the splitting of Co(CH2CHCH2)(CO)* into Co(CH2CHCH2)* and CO* on the CoSi2(111) surface with silicon as the outermost layer was studied in rev-vdW-DF2, where its length of the breaking Co-C bond in the transition state equals 2.78 Å, its imaginary frequency of the transition state (magnitude, rigid slab) equals 150 1/cm, its q_Bader(ads) at the TS equals -0.77 e and its ΔE_ZPE‡ for the forward reaction equals -0.02 eV.

Within rev-vdW-DF2, Co(CH2CCH2)(CO)3* dissociation into Co(CO)3* and CH2CCH2* on Co(0001) is found to have a length of the breaking Co-C bond in the transition state of 2.52 Å, an imaginary frequency of the transition state (magnitude, rigid slab) of 92 1/cm, a q_Bader(ads) at the TS of -1.86 e and a ΔE_ZPE‡ for the forward reaction of -0.05 eV.